Compound & Space group & System & Method & Remark & Result \\
\hline
antipolar orthorhombic (Pbca) Hf0.5Zr0.5O2 with Ba on 6.25% of the cation sites and compensating vacancies on 3.12% of the O sites & - & clamped to the polar phase's (001) plane at +2% biaxial strain, in its own lowest orientation, one quasi-random Hf15Zr15Ba2O62 cell & DFT (LDA) & not checked against measurements & pseudocubic lattice parameter, shortest axis 4.904 Å; intermediate pseudocubic lattice parameter 5.092 Å; largest pseudocubic lattice parameter 5.345 Å \\
zinc-blende GaAs & F-43m & Cu on Ga's site next to O on As's site, charge -1 & DFT-r2SCAN & - & 3-atom average of the Ga net atomic charge (Bader) at 2.8 Å from the defect center 0.92 e; 3-atom average of the As net atomic charge (Bader) at 3.1 Å from the defect center -0.61 e; 2-atom average of the As net atomic charge (Bader) at 4.0 Å from the defect center -0.67 e; 2-atom average of the Ga net atomic charge (Bader) at 4.2 Å from the defect center 0.65 e; 3-atom average of the As net atomic charge (Bader) at 5.0 Å from the defect center -0.67 e; 3-atom average of the Ga net atomic charge (Bader) at 5.1 Å from the defect center 0.66 e \\
alpha-Ga$_2$O$_3$ & - & B$_{\mathrm{Ga}}$ defect, charge state +4, off-center B, free-carrier scattering neglected, defect concentration 1×10²⁰ cm⁻³, directionally averaged & PBEsol (partly with r2SCAN force constants) + T-matrix and Boltzmann transport & the same calculation in r2SCAN missed its lab check on dopants that give free carriers; rough, as an atom is too loosely held to be harmonic & κ$_L$ (300 K, defect mass perturbation only) 14.8 W/m-K \\
cuprite Cu$_2$O & - & N$_{\mathrm{O}}$-Zn$_{\mathrm{Cu}}$ complex, charge 0, C3v symmetry, atom: the defect's N, with 3 Cu and 1 Zn as neighbours & DFT-r2SCAN & - & ω$_E$ (stiffest axis, all other atoms clamped) 637 cm-1; middle principal Einstein frequency of the atom with the rest of the lattice held fixed 636 cm-1; Einstein wavenumber along the softest principal axis (all other atoms fixed) 632 cm-1 \\
Ga DB (As_2O back-bonded) near Al$_2$O$_3$/In$_{0.5}$Ga$_{0.5}$As(001) with cation termination & - & 0.5 Å into the In0.5Ga0.5As from interface 2, the lower cation-terminated (001) face of In0.5Ga0.5As against Al2O3, total charge 0, reaction: among the atoms of Ga-H + H′2, a step that breaks In-H and H-H and forms Ga-H, In-O and H-H & r2SCAN + transition-state theory with a kT/h prefactor & one path at one site in one model; a more direct path may be much lower; not checked against measurements & log10(k$_{rev}$/s⁻¹) with zero-point energy correction at 125 °C 4.4; log10(k$_{rev}$/s⁻¹) with zero-point energy correction at 400 °C 8.1 \\
gaseous P(NMe2)3 & - & name: tris(dimethylamino)phosphine & G0W0@ωB97X-D3(BJ)//ωB97X-D3(BJ) & not checked against measurements & negative of the energy of occupied level 18 relative to vacuum, counted from the highest, degenerate levels grouped 20.3 eV; negative of the energy of occupied level 19 relative to vacuum, counted from the highest, degenerate levels grouped 22.0 eV; negative of the energy of occupied level 20 relative to vacuum, counted from the highest, degenerate levels grouped 22.8 eV; negative of the energy of occupied level 21 relative to vacuum, counted from the highest, degenerate levels grouped 27.5 eV; negative of the energy of occupied level 22 relative to vacuum, counted from the highest, degenerate levels grouped 28.5 eV \\
amorphous indium gallium zinc oxide with an atomic ratio of In:Ga:Zn = 1:3:6 & - & Ga atom (bonded to 4 O at 1.82 to 1.91 Å), defect-free quenched configuration #8 & LAK on r2SCAN geometries & such values missed their lab check; a learned potential made the glass & quadrupole interaction constant C_Q of the ⁷¹Ga nucleus 16.1 MHz \\
bare Co(0001) & - & recoil ejection of Co from the surface, kick 25° from the outward normal at a random open azimuth to the Co atom, which has 9 Co-Co bonds to the surface and is outermost, 0.63 nm² cell at 0 K & DFT-r2SCAN & - & mean length of its Co-Co bonds to the surface before the kick 2.44 Å; pre-kick Bader charge of the kicked Co -0.02 e; average net atomic charge (Bader) per Co atom bonded to it before the recoil is applied -0.01 e \\